BeVN2 (P63/mmc) by DFT-PBEsol → atomic volume 7.5 A^3/atom
Br2 Ge1 La2 (R-3m) by rev-vdW-DF2 → atomic volume 33.2 A^3/atom